TM predicts that NaSnF2Br (P21/m, no. 11) (same cell size and shape as NaSnF2Cl) has a m_h* (harmonic average over directions) of 1.258 m₀. rVV10 gives C6H4BrNO (P21, no. 4) (remark: doubtful) a m_h* (harmonic average over directions) of 2.776 m₀. r2SCAN+D3(BJ)+SOC predicts that ullmannite-type IrBiS (uniaxial strain ∥ [001]: -3.6%, transverse dimensions constant) (remark: doubtful) has a m_h* (harmonic average over directions) of 0.376 m₀. DFT-PBEsol predicts that GaAlPSb (Pmc21) (remark: doubtful: the gap is so narrow that the bands may be inverted) has a m_h* (harmonic average over directions) of 0.180 m₀. DFT (r2SCAN) predicts that InAl3P2SbAs (Cm) (-1% biaxial strain in the (100) plane) has a m_h* (harmonic average over directions) of 0.260 m₀, a ΔE vs. the undeformed cell of 2.473 meV per atom and an average in-plane normal stress (+ tensile, − compressive) of -1.641 GPa. HSE06+D3(BJ) predicts that C4H4GaI3N2 (P-1, no. 2) ((010) plane strained biaxially by -1.2%) (remark: doubtful) has a m_h* (harmonic average over directions) of 1.792 m₀. DFT (r2SCAN) predicts that NaB6C (Amm2, no. 38) (remark: doubtful) has a m_h* (harmonic average over directions) of 0.502 m₀. DFT (LDA) gives Al7As4Sb3 (R3) (+1.6% uniaxial strain along [0001]) a m_h* (harmonic average over directions) of 0.204 m₀.